Simulation summary

Q: What does DD-RSH-CAM give for W replacing B (WB) in Al7BN8 in No. 8 (alloy with an ordered atomic arrangement) (remark: the carriers may be the host's own; a charge may not be stable)?
A: The lowest stable charge is -3 e.

Task: estimate the r2SCAN with HSE06 band edges result for interstitial Pt (Pt_i) in rutile magnesium fluoride (remark: a further charge may be stable; a lower state may be missing).
Answer: lowest stable charge -2 e

Q: What does r2SCAN+rVV10 with HSE06 band edges give for Rh replacing Mg (RhMg) in ordered Mg0.75Cd0.25Te in No. 215 (alloy with an ordered atomic arrangement)?
A: The lowest stable charge is -1 e.

Task: estimate the DD-RSH-CAM result for Er on Zr's site in HfZrO4 in P-1 (an ordered alloy) (remark: a further charge may be stable; this method missed its lab check).
Answer: lowest stable charge -1 e

Task: estimate the DD-RSH-CAM result for interstitial Pt (Pt_i) in 1T-hafnium disulphide in No. 164 (remark: a lower state may be missing; a further charge may be stable; this method missed its lab check).
Answer: lowest stable charge 0.00 e

Q: What does r2SCAN with HSE06 band edges give for Sb replacing Al (SbAl) in ordered In0.25Al0.75P in No. 215 (alloy with an ordered atomic arrangement) (remark: a charge may not be stable)?
A: The lowest stable charge is -1 e.

Q: What does DD-RSH-CAM give for Cu replacing Ge (CuGe) in cristobalite-like germanium diselenide in No. 122 (remark: this method missed its lab check)?
A: The lowest stable charge is -2 e.

Q: What does r2SCAN+rVV10 with HSE06 band edges give for Ir on Ga's site in GaAlSb2 in P-4m2 (an ordered alloy)?
A: The lowest stable charge is -1 e.